Calculated properties

Task: estimate the LAK with a full core hole on r²SCAN geometries result for an O atom (neighbours Zn at 2.07 Å (which has 4 O), Zn at 2.07 Å (4 O), In at 2.09 Å (4 O), In at 2.21 Å (5 O); 2.73 Å from the defect) at an O vacancy (charge +2; the missing O was bonded to 2 In, 1 Ga and 1 Zn; nearest metals Zn at 1.9 Å, Ga at 2.0 Å, In at 2.3 Å, In at 3.1 Å and In at 3.6 Å) in low-density amorphous structure of InGaZnO<sub>4</sub> at 5.24 grams per cubic centimetre (1 eV broadening, energy scale calibrated to ZnO's measured peak) (remark: not checked against measurements; a learned potential made the glass; includes a lasting rearrangement of the glass).
Answer: maximum cross-section σ<sub>max</sub> of the 1st of 4 O K-edge absorption peaks 1.03 Mb, X-ray absorption cross-section σ at the 2nd of 4 O K-edge peaks 0.50 Mb, O K-edge XAS peak height (absolute cross section, 3rd of 4 peaks) 0.57 Mb and O K-edge XAS intensity at the top of peak 4 of 4 (as a cross section) 0.50 Mb

Task: estimate the LDA on r²SCAN+rVV10 geometries result for a shorted capacitor of wurtzite AlN (0001) on Pt(111) and under Ti-ended TiN(111) (8 cation planes thick, fcc Pt and rock-salt TiN strained to fit the film, abrupt single-domain model) (remark: not checked against measurements; an electrode reconstructed; such voltages were far off in lab checks, mostly with the wrong sign).
Answer: built-in voltage V<sub>bi</sub> (top minus bottom electron barrier, D = 0) -0.97 V

Task: estimate the r²SCAN + T-matrix and Boltzmann transport result for Y on Si's site in 3C-SiC (space group F-43m) (charge +1, 2 unpaired electrons, no free-carrier scattering, 1e20 defects/cm³) (remark: this method missed its lab check on dopants that give free carriers; the defect's scattering is probably a little low; leaves out scattering by the defect's spin or reorientation).
Answer: avg. phonon-defect scattering rate (ΔIFC only, f = 2 THz) 1.3 ns⁻¹, avg. phonon-defect scattering rate (ΔIFC only, f = 3 THz) 11 ns⁻¹, avg. phonon-defect scattering rate (ΔIFC only, f = 4 THz) 210 ns⁻¹, avg. phonon-defect scattering rate (ΔIFC only, f = 6 THz) 250 ns⁻¹, avg. phonon-defect scattering rate (ΔIFC only, f = 8 THz) 130 ns⁻¹ and avg. phonon-defect scattering rate (ΔIFC only, f = 12 THz) 81 ns⁻¹

Task: estimate the rev-vdW-DF2 result for an ordered monolayer of the phosphonic acid C11H23O3P (R-PO(OH)2 → RPO3H* + H*, R = undec-10-enyl, H* on a surface anion) on clean monoclinic WO<sub>3</sub>(001) (1.84 molecules per nm², 1 per cell) (remark: protons moved, so the layer isn't quite the equation's product).
Answer: N<sub>gauche</sub> in the tails 0 per cell, average number of bonds to the surface 1 per molecule and O_ads–W_surf bond distance 2.12 Å

Q: What does HSE06 hybrid DFT give for a vacant O site near the interface of orthorhombic-phase HfO<sub>2</sub>(100) on amorphous Al<sub>2</sub>O<sub>3</sub> (2.8 Å into the orthorhombic HfO2 from interface 2, at a site bonded to 4 Hf) (remark: one site in one model; a metastable level; this method missed its lab check)?
A: The E<sub>t</sub> − E<sub>V</sub> (+1/0, o-HfO<sub>2</sub>) is 3.71 eV, the adiabatic (+1/0) trap level below the orthorhombic HfO<sub>2</sub> conduction band is 2.32 eV, the ε(+1/0) − E<sub>VBM</sub>, a-Al<sub>2</sub>O<sub>3</sub> is 3.18 eV and the E<sub>CBM</sub>(a-Al<sub>2</sub>O<sub>3</sub>) − ε(+1/0) is 2.25 eV.

Q: What does r²SCAN+rVV10 give for the band of the scissor of NH2 bonded to Si (3 modes per cell) at the reacting site before the step N-H* + Si(nPr)(OMe)3 → N-Si(nPr)(OMe)2* + MeOH on (0001)-oriented β-Si<sub>3</sub>N<sub>4</sub> with 6.0 NH<sub>2</sub> and 6.0 NH surface species per nm² (1.5 nm² cell) (remark: such values missed their lab check in r2SCAN+rVV10)?
A: The ω<sub>harm</sub> (lowest mode of the band) is 1525 cm-1, the harmonic wavenumber of the highest mode in the band is 1532 cm-1, the harmonic frequency ω seen with the IR field perpendicular to the surface plane is 1532 cm-1 and the harmonic wavenumber ν̃ probed by an in-plane electric field is 1525 cm-1.

Q: What does r²SCAN+rVV10 give for an F atom (bonded to W, and to Ta of the surface; F-W 2.10 Å, F-surface Ta 2.13 Å; one of 4 alike) of intact adsorbed WF6 on TaN(100) (cubic, clean, distorted) (coverage 0.65 per nm²) (remark: the thin slab distorts; the surface is metastable, as it has a lower form; a lower magnetic state wasn't used; a bond of the surface opens)?
A: The height above the topmost non-hydrogen atom of the adsorbate-free surface is 1.5 Å.

Task: estimate the optB88-vdW//rev-vdW-DF2 result for the reaction MoO<sub>2</sub>(acac)2* → MoO(acac)2* + O* on Mo(110) precovered with 24.0 B per nm² (1.75 nm² cell, acac: acetylacetonate) (remark: the same calculation in rev-vdW-DF2 missed its lab check on clean surfaces' barriers; the barrier may be too high, as the path starts above the reactants' lowest state; the search may have missed a lower arrangement of the layer).
Answer: E<sub>TS</sub> − E(gas-phase reactant) -1.73 eV

Q: What does r2SCAN meta-GGA give for an O atom (bonded to 1 In, 1 Ga and 1 Zn; 3.43 Å from the defect) at an O vacancy (charge 0; the missing O was bonded to 1 In and 2 Ga; nearest metals Ga at 1.5 Å, Ga at 1.7 Å, In at 2.7 Å, Ga at 3.3 Å and Zn at 3.6 Å) in amorphous 3:2:1 indium-gallium-zinc oxide (remark: not checked against measurements; a learned potential made the glass; with the core hole its sign may differ)?
A: The O 1s BE shift (initial state only) vs. mean O BE of the defect-free film is 0.29 eV and the initial-state chemical shift of the O 1s XPS binding energy from the same atom's defect-free value is -0.10 eV.

Q: What does r²SCAN+rVV10 give for the reaction (O)2Zr(C5H5)(NMe2)* + H2O → (O)2Zr(C5H5)(OH)* + HNMe2 (co-reactant's ligand exchange; following O-H* + ZrCp(NMe2)3 → O-Zr(C5H5)(NMe2)2* + HNMe2 and then O-H* + O-Zr(C5H5)(NMe2)2* → (O)2Zr(C5H5)(NMe2)* + HNMe2; the grafted Zr is bonded to two O of the surface) on OH-terminated amorphous SiO<sub>2</sub> (4.1 OH nm⁻²) (1.45 nm² cell) (remark: one patch of a glass that a learned potential made; the reference surface relaxed to a lower form)?
A: The ZPE contribution to E<sub>a</sub> (from the adsorbed state) is -0.05 eV, the ZPE correction to the TS energy (relative to separated reactants) is 0.02 eV, the change in zero-point energy upon adsorption, before any reaction is 0.06 eV and the zero-point energy correction to the reaction energy (separated reactants to separated products) is 0.06 eV.

Task: estimate the PBE0-D3(BJ)/SMD//B3LYP-D4 result for the breaking of the Si-O bond in a cluster model of SiO<sub>2</sub>, SiF<sub>3</sub>-OSi(OH)<sub>3</sub>, by aqueous H<sub>2</sub>O<sub>2</sub> along a pathway that preserves the latter's O-O bond (3 further explicit waters, etchant at 1 mol/L, associative path) (remark: this method missed its lab check).
Answer: Gibbs free energy barrier at 25 °C (largest rise from the reactants or any preceding minimum) 59.6 kJ/mol and log10 of the Eyring rate constant per bond (s⁻¹) at 25 °C and 1 M etchant 2.3

Task: estimate the LAK on r²SCAN geometries result for an O atom (bonded to 3 In and 1 Ga; 3.51 Å from the defect) at interstitial H (charge -1; as H on metal; nearest metals Ga at 1.5 Å, Ga at 2.5 Å, Ga at 2.7 Å, In at 2.9 Å and In at 3.2 Å) in amorphous In-Ga-Zn oxide (In:Ga:Zn = 2:3:1) (remark: such values missed their lab check; a learned potential made the glass; usually not the lowest form at this charge).
Answer: oxygen-17 quadrupolar coupling C_Q 2.06 MHz